DFT results

Within GGA-PBEsol, rhombohedral Mn5Ge (space group R32, No. 155) (remark: not the ground state) is found to have a net magnetization of 0.3 μB per atom.

monoclinic TaVSi6C8 (space group Pm, No. 6) (+1.5% uniaxial deformation along [100]) was studied in r²SCAN, where its power reflection coefficient at 589 nm equals 29.43 %, its n(589 nm) equals 3.311, its extinction coefficient k at 589 nm equals 0.426, its n(193 nm) equals 2.917 and its extinction coefficient k at 193 nm equals 1.445.

Within r²SCAN, delafossite CuAlO2 (space group R-3m) (-2% uniaxial strain along [0001]) is found to have a me* of 0.76 m_e.

LuNbO4 (space group P2/c) (on the lattice of BiNbO4) was studied in GGA-PBEsol, where its theoretical Eg (direct) equals 3.604 eV.

WRu3IrSi5 (space group P4mm) was studied in OFR2, where its DOS near EF (about ±0.2 eV) equals 0.440 states/eV per atom.

Within PBEsol+D3, InGaMgSe4 (space group R3m) is found to have a formation energy per atom of -0.7 eV per atom.

Within SOGGA, tetragonal CoPt4Ge3 (space group I4/mmm, No. 139) is found to have a net magnetization of 0.0 μB per atom.

Within r²SCAN, 10H-ZnS (+1.5% [11-20]/[1-100] shear strain) is found to have a me* of 0.20 m_e. In the lab, unstrained ZnS (phase not stated) shows an electron mass of 0.28 m_e (at Γ).

Within SevenNet-0 (machine-learned potential), B20-type MnGe (ε_biax = +1% in the (111) plane) is found to have a V/N of 14 Å^3/atom.

Within HSE, trigonal Ta3Co7FeAl (space group P3m1, No. 156) is found to have a DOS near EF (about ±0.4 eV) of 0.430 states/eV per atom, a spin polarisation near the Fermi level of -6.82 % and a maximum spin magnetic moment on a single atom of 3.146 μ_B.

weberite-type La3NbO7 (space group Pnma, No. 62) (ε_biax = +1.2% in the (100) plane) was studied in HISS, where its theoretical Eg (direct) equals 5.209 eV and its hole conductivity effective mass (directional harmonic mean) equals 2.665 m_e.

Within HSE06+D3(BJ), triclinic C12H12N2Te2 (space group P-1, No. 2) (+2.4% uniaxial deformation along [001]) is found to have a theoretical Eg (direct) of 2.125 eV and a hole conductivity effective mass (directional harmonic mean) of 1.324 m_e.

monoclinic Na2Li2ZrS2O2 (space group C2/m, No. 12) was studied in TASK, where its hole conductivity effective mass (directional harmonic mean) equals 0.689 m_e.

cubic Sc6MgZnO2 (space group Fm-3m, No. 225) was studied in PBEsol+U, where its DOS near EF (about ±0.2 eV) equals 0.492 states/eV per atom.

monoclinic LuBiO4 (space group P21/c, No. 14) was studied in GGA-PBEsol, where its V/N equals 13 Å^3/atom.

cubic B4As3N (space group P-43m, No. 215) was studied in GGA-PBEsol, where its V/N equals 11 Å^3/atom.